Computed values

We ran HSE06 on ordered W₀.₈Mo₀.₂GeSi (space group No. 1) and found that its DOS within ~0.4 eV of EF is 0.096 states/eV per atom.